Calculated properties

1. chalcopyrite copper indium diselenide, Sn_In center, 1/8 substitution: PBEsol substitution energy 0.89 eV